DFT results

Formula	System	Theory	Remark	Result
an isolated pair of neutral C and Ni atoms	lowest electronic state found, classical scattering by the repulsive part of the potential, by centre-of-mass energy	scalar-relativistic LDA	not checked against measurements	elastic momentum-transfer cross section Qm at 100 eV 1.75 Å²; elastic momentum-transfer cross section Qm at 300 eV 1.05 Å²; elastic momentum-transfer cross section Qm at 1000 eV 0.504 Å²; elastic momentum-transfer cross section Qm at 3000 eV 0.208 Å²
two-atom system of uncharged Sn and Cs in free space	lowest electronic state obtained, classical binary collision, repulsive part of the potential only, energy in the centre-of-mass frame	scalar-relativistic r²SCAN	not checked against measurements	elastic momentum-transfer cross section Qm at 100 eV 6.13 Å²; elastic momentum-transfer cross section Qm at 300 eV 3.81 Å²; elastic momentum-transfer cross section Qm at 1000 eV 2.13 Å²; elastic momentum-transfer cross section Qm at 3000 eV 1.14 Å²
two-atom system of uncharged Ni and In in free space	lowest electronic state obtained, classical binary collision, repulsive part of the potential only, energy in the centre-of-mass frame	scalar-relativistic CCSD(T)	not checked against measurements	elastic momentum-transfer cross section Qm at 100 eV 4.34 Å²; elastic momentum-transfer cross section Qm at 300 eV 2.74 Å²
two-atom system of uncharged S and I in free space	lowest electronic state obtained, classical binary collision, repulsive part of the potential only, energy in the centre-of-mass frame	scalar-relativistic Hartree-Fock	not checked against measurements	elastic momentum-transfer cross section Qm at 100 eV 4.69 Å²; elastic momentum-transfer cross section Qm at 300 eV 2.74 Å²; elastic momentum-transfer cross section Qm at 1000 eV 1.37 Å²; elastic momentum-transfer cross section Qm at 3000 eV 0.653 Å²
two-atom system of uncharged Cd and Hg in free space	lowest electronic state obtained, classical binary collision, repulsive part of the potential only, energy in the centre-of-mass frame	scalar-relativistic LDA	not checked against measurements	elastic momentum-transfer cross section Qm at 100 eV 5.82 Å²; elastic momentum-transfer cross section Qm at 300 eV 3.79 Å²; elastic momentum-transfer cross section Qm at 1000 eV 2.17 Å²; elastic momentum-transfer cross section Qm at 3000 eV 1.22 Å²
two-atom system of uncharged Al and Ru in free space	lowest electronic state obtained, classical binary collision, repulsive part of the potential only, energy in the centre-of-mass frame	scalar-relativistic PBE0	not checked against measurements	elastic momentum-transfer cross section Qm at 100 eV 3.58 Å²; elastic momentum-transfer cross section Qm at 300 eV 2.17 Å²; elastic momentum-transfer cross section Qm at 1000 eV 1.07 Å²; elastic momentum-transfer cross section Qm at 3000 eV 0.514 Å²
two-atom system of uncharged H and In in free space	lowest electronic state obtained, classical binary collision, repulsive part of the potential only, energy in the centre-of-mass frame	scalar-relativistic LDA	not checked against measurements	elastic momentum-transfer cross section Qm at 100 eV 1.11 Å²; elastic momentum-transfer cross section Qm at 300 eV 0.531 Å²; elastic momentum-transfer cross section Qm at 1000 eV 0.196 Å²; elastic momentum-transfer cross section Qm at 3000 eV 0.0627 Å²
two-atom system of uncharged Ar and K in free space	lowest electronic state obtained, classical binary collision, repulsive part of the potential only, energy in the centre-of-mass frame	scalar-relativistic Hartree-Fock	not checked against measurements	elastic momentum-transfer cross section Qm at 100 eV 3.95 Å²; elastic momentum-transfer cross section Qm at 300 eV 2.11 Å²; elastic momentum-transfer cross section Qm at 1000 eV 0.925 Å²; elastic momentum-transfer cross section Qm at 3000 eV 0.396 Å²